Calculated properties

Formula  Space group  Case  Method  Remark  Result
In4GaSbAs4(1 2 0) surface  I-4  -  DFT (r2SCAN)  -  surface energy per unit area 0.55 J m⁻²
WSiO5  C2/c  -  DFT (r2SCAN)  -  theoretical density 5.51 g/cm³; E_compound − E_competing phases 62 meV atom⁻¹; cohesive energy 6.39 eV per atom
Rb2CuVTe2Se2  C2/c  -  DFT (PBEsol)  -  net magnetization 0.00 μ_B/atom
PbBiAlTiO6(11-23) surface  R3m  -  DFT (r2SCAN)  -  surface energy per unit area 0.98 J m⁻²
AuZn7Al7SnP8S8  R3m  -  r2SCANh  -  volume 20.5 A^3/atom
BaCu2SiTe2Se2  P3_121  -  r2SCAN+rVV10  -  shear modulus G 27 GPa; elastic modulus 67 GPa
Ba5BeB2N6  P4/mmm  -  r2SCAN+rVV10  -  volume 19.5 A^3/atom
Li3Nb2VO6(3 1 0) surface  Cmcm  -  DFT (r2SCAN)  -  surface energy per unit area 1.83 J m⁻²
CoGa5(BO3)6  P321  -  DFT (r2SCAN)  -  net magnetization 0.00 μ_B/atom
BiAl(BO3)2  P-31c  -  G₀W₀@r2SCAN (with r2SCAN's spin-orbit coupling added)  -  computed lowest direct G₀W₀ quasiparticle gap including SOC 5.47 eV; computed energy of the minimum direct gap above Eg in G₀W₀ with SO coupling 0.16 eV
LuHfF7  P2_1/c  -  DFT (r2SCAN)  -  shear modulus G 39 GPa; elastic modulus 94 GPa
TiNi8Zn3  Pmma  -  DFT (r2SCAN)  -  heat of formation -0.23 eV per atom
Ag2ZnBe3Al2Te8  P-4  -  r2SCAN+rVV10  -  computed band gap Eg 2.14 eV
Co3NiSi8  P4/mmm  -  DFT (r2SCAN)  -  volume 12.5 A^3/atom
TiCoGa4Ge  P4/mmm  -  DFT (r2SCAN)  -  shear modulus G 35 GPa; elastic modulus 96 GPa
CsAuIn2S4  P-3m1  -  hybrid DFT (HSE06)  -  computed band gap Eg 2.43 eV
TaGeSb  P4/nmm  H_{i}  revTPSS  in a cell of 12 atoms  H binding energy (one added atom) -1.31 eV; relaxation volume Ω_rel of an interstitial hydrogen atom 4.9 Å^3
Cu5Ga3Te6I2  I-43m  -  r2SCAN+rVV10  -  theoretical density 5.97 g/cm³; E_compound − E_competing phases 12 meV atom⁻¹; cohesive energy 3.27 eV per atom
black dioptase (CuSiO3)  -  -  r2SCAN+U+rVV10  -  largest atomic magnetic moment 0.71 μ_B; spontaneous magnetization 0.00 T; lowest energy among non-FM spin configurations, referenced to FM -14 meV per magnetic atom
Ba4CaLaFe6O16  P4/mmm  -  r2SCAN+U  -  net magnetization 0.32 μ_B/atom
ThAg2In  Fm-3m  neutral In vacancy  DFT (r2SCAN)  -  total magnetic moment change ΔM upon vacancy formation 0.00 μ_B
LiFe2Ir4Ga(2 1 3) surface  I4_1/amd  -  DFT (r2SCAN)  -  work function φ 4.07 eV
AgPt4Te4  P-3m1  -  r2SCAN+D4  -  exfoliation energy per unit area 37.3 meV/Å²; exfoliation energy without dispersion correction 17.2 meV/Å²
La4FeGa3O12  R-3c  -  r2SCAN+U  -  net magnetization 0.00 μ_B/atom
Ga32As8P23N  C222  -  r2SCANh  -  theoretical density 4.53 g/cm³
P4O6  P2_1/m  -  G₀W₀@r2SCAN  -  computed lowest direct G₀W₀ quasiparticle gap including SOC 6.40 eV; computed energy of the minimum direct gap above Eg in G₀W₀ with SO coupling 0.11 eV
Si2O3Se  Ima2  (100) surface  DFT (r2SCAN)  -  surface energy per unit area 1.28 J m⁻²
half-Heusler MgCuSb  F-43m  -  DFT (r2SCAN)  -  net magnetization 0.00 μ_B/atom
CuSeO4  P-1  -  r2SCAN+U+rVV10  -  volume 12.0 A^3/atom
Zn2ScTi2TaO10(1 0 2) surface  Pbcm  -  DFT (r2SCAN)  -  ionisation energy 7.05 eV
CaGa2Se2S2  Cccm  -  r2SCANh  -  computed band gap Eg 3.15 eV
LiCaAs  P6_3/mmc  -  r2SCAN+rVV10  -  heat of formation -1.21 eV per atom